DFT results

Formula, Space group, Functional, Result
ZrSi5N8, F-43m, GGA-PBEsol, static dielectric constant ε_0 15.8
TiAgCuSn, F-43m, HSE, computed band gap 0.00 eV
Ca3Al, P-6m2, r²SCAN, ρ_0λ within the basal plane 13.53 10⁻¹⁶ Ω m²; ρ × λ parallel to the c axis 22.32 10⁻¹⁶ Ω m²
GaAl2PAs2, I-4m2, GFN1-xTB (tight binding), elastic constant C44 41.36 GPa; Poisson's ratio (Hill) 0.288; empirical Vickers hardness estimate 4.838 GPa; longitudinal acoustic velocity (polycrystalline average) 5.324 km s⁻¹; aggregate shear-wave velocity V_S 2.904 km s⁻¹; Debye characteristic temperature from elastic data 343.2 K